According to r2SCAN, orthorhombic PdZn3 (space group Pmmn) has a 4d-projected local density of states at the Fermi level per eV per palladium atom of 0.15 and a 3d-projected local density of states at the Fermi level per eV per zinc atom of 0.006.
At the r2SCAN level, orthorhombic Sr3Rh2Ga9 (space group Immm) shows a 4d-projected local density of states at the Fermi level per eV per strontium atom of 0.29, a 4d-projected local density of states at the Fermi level per eV per rhodium atom of 0.42, a 4s-projected local density of states at the Fermi level per eV per gallium atom of 0.038 and a 4p-projected local density of states at the Fermi level per eV per gallium atom of 0.26.
At the r2SCAN level, orthorhombic NbRuAu (space group Cmcm) shows a 4d-projected local density of states at the Fermi level per eV per niobium atom of 0.57, a 4d-projected local density of states at the Fermi level per eV per ruthenium atom of 0.36 and a 5d-projected local density of states at the Fermi level per eV per gold atom of 0.055.
At the r2SCAN level, Nb3WMo6 (space group P21/m) shows a 4d-projected local density of states at the Fermi level per eV per niobium atom of 0.28, a 5d-projected local density of states at the Fermi level per eV per tungsten atom of 0.26 and a 4d-projected local density of states at the Fermi level per eV per molybdenum atom of 0.41.
According to r2SCAN, orthorhombic Y11Mg9Pt4 (space group Cmmm) has a 4d-projected local density of states at the Fermi level per eV per yttrium atom of 1.27 and a 5d-projected local density of states at the Fermi level per eV per platinum atom of 0.11.
According to r2SCAN, tetragonal Fe4Ni15As (space group P4/mmm) has a 3d-projected local density of states at the Fermi level per eV per iron atom of 0.25, a 3d-projected local density of states at the Fermi level per eV per nickel atom of 0.66, a 4s-projected local density of states at the Fermi level per eV per arsenic atom of 0.031 and a 4p-projected local density of states at the Fermi level per eV per arsenic atom of 0.31.
According to r2SCAN, Cr2MnSi6 (space group C222) has a 3d-projected local density of states at the Fermi level per eV per chromium atom of 0.61, a 3d-projected local density of states at the Fermi level per eV per manganese atom of 0.67 and a 3p-projected local density of states at the Fermi level per eV per silicon atom of 0.063.
At the r2SCAN level, tetragonal Ce2NiGa12 (space group P4/nbm) shows a 5d-projected local density of states at the Fermi level per eV per cerium atom of 0.29, a 4f-projected local density of states at the Fermi level per eV per cerium atom of 0.71, a 3d-projected local density of states at the Fermi level per eV per nickel atom of 0.21, a 4s-projected local density of states at the Fermi level per eV per gallium atom of 0.041 and a 4p-projected local density of states at the Fermi level per eV per gallium atom of 0.14.
At the r2SCAN level, Sc4GeSe3 (space group Cmmm) shows a 3d-projected local density of states at the Fermi level per eV per scandium atom of 0.69, a 4s-projected local density of states at the Fermi level per eV per germanium atom of 0.003, a 4p-projected local density of states at the Fermi level per eV per germanium atom of 0.080 and a 4p-projected local density of states at the Fermi level per eV per selenium atom of 0.058.
According to r2SCAN, tetragonal V5RhPt4 (space group P4/mmm) has a 3d-projected local density of states at the Fermi level per eV per vanadium atom of 0.92, a 4d-projected local density of states at the Fermi level per eV per rhodium atom of 0.23 and a 5d-projected local density of states at the Fermi level per eV per platinum atom of 0.19.
According to r2SCAN, tetragonal Mn4Co3Rh (space group I4/mmm) has a 3d-projected local density of states at the Fermi level per eV per manganese atom of 0.51, a 3d-projected local density of states at the Fermi level per eV per cobalt atom of 0.58 and a 4d-projected local density of states at the Fermi level per eV per rhodium atom of 0.63.
At the r2SCAN level, rhombohedral Sc2Pt2Zn15 (space group R-3m) shows a 3d-projected local density of states at the Fermi level per eV per scandium atom of 1.40, a 5d-projected local density of states at the Fermi level per eV per platinum atom of 0.30 and a 3d-projected local density of states at the Fermi level per eV per zinc atom of 0.010.